Computed values

Crystal  Space group  Case  Method  Cauchy stress at 15% tensile strain [GPa]  Cauchy stress at 17.5% tensile strain [GPa]
Al₃Nb  I4/mmm  D022 structure, uniaxial tension along [001] at a constant hydrostatic pressure of 8 GPa, all other stress components relaxed, stress and strain measured from the hydrostatic state  RPBE  30.9  33.3